Q: What does GGA-PBEsol give for Hf4Cu11Ni (space group Cm, #8)?
A: The atomic volume is 14 Å^3/atom.

Task: estimate the GGA-PBEsol result for Ba2LaFeO6 (space group Fm-3m, #225) (remark: not the ground state).
Answer: calculated largest Eg near the Fermi energy 0.512 eV and calculated E_LUMO − E_HOMO 0.512 eV

Q: What does r²SCAN give for the (10-10) Zr3Ir2AuAl3 surface (space group P-62m, #189) (thickness t = 18.9 Å)?
A: The density of states N(E) averaged over approximately EF ± 0.2 eV is 0.446 states/eV per atom.

Q: What does N12 give for the (101) La2Zr2O5Te2 surface (space group I4/mmm, #139) (thickness t = 12.2 Å) (remark: doubtful: it includes the strain energy of another functional's geometry)?
A: The surface energy is 0.7 J m⁻².

Task: estimate the HSE result for the (11-20) surface of CdZn4Se2Te3 (space group R3m) (4.2 Å film).
Answer: average nearest-neighbor distance ⟨dNN⟩ 2.505 Å, film thickness t from the outermost nuclear positions 3.067 Å and min. internuclear distance 2.383 Å

Q: What does r²SCAN give for the (110) Nb2Co3Cu surface (space group Ama2, #40) (thickness t = 8.5 Å)?
A: The surface energy is 2.6 J m⁻².

Q: What does r²SCAN give for a film with its surfaces parallel to the (110) planes of Cs2NaTiBr6 (approx. thickness 8 Å, Cl instead of the outermost Br)?
A: The magnetic moment is 0.1 μB per atom.

Task: estimate the SevenNet-0 (machine-learned potential) result for a Zn atom occupying a Cd lattice site in AgCd2AlO4 (space group I-42m, #121) (substitution level 1/8).
Answer: energy of substitution -0.7 eV

Task: estimate the PET-OMat-S (machine-learned potential) result for a Zr atom occupying a Ti lattice site in Ti3Ni4 (space group R-3, #148) (substitution level 1/12).
Answer: energy of substitution 0.0 eV

Q: What does r2SCAN-L give for a neutral vacant Ni site in Hf2RhNiCu2Al2 (space group P-4m2, #115) (32 atoms per supercell)?
A: The density of states N(E) averaged over approximately EF ± 0.4 eV is 0.531 states/eV per atom.

Q: What does HSE give for Y6MnAs2 (space group P-62m, #189)?
A: The magnetic moment is 0.2 μB per atom.

Task: estimate the GGA-PBEsol result for the (010) ordered TiTa0.5Nb1.5 surface (space group P-1, #2) (thickness t = 10.7 Å).
Answer: surface energy 2.4 J m⁻²

Task: estimate the HISS+SOC result for the (10-10) Ba3Se2Po surface (space group P-3m1, #164) (thickness t = 12.3 Å).
Answer: E_vac − E_VBM 4.3 eV

Task: estimate the r²SCAN result for As substituting for Te (site 2 of 2) in WMo2Se2Te4 (space group P-6m2) (1 in 16) (remark: doubtful: it includes the strain energy of another functional's geometry).
Answer: energy of substitution 0.7 eV

Task: estimate the TM result for SrH2PbO2Br2 (space group Cm) (remark: doubtful: it includes the strain energy of another functional's geometry).
Answer: heat of formation -1.6 eV/atom

Task: estimate the HSE06+D3(BJ) result for a Sb atom occupying a Sn lattice site (site 2 of 2) in ordered Sn0.8Ge0.2Se2 (space group P-3m1, #164) (substitution level 1/12).
Answer: calculated largest Eg near the Fermi energy 0.480 eV and calculated E_LUMO − E_HOMO 0.000 eV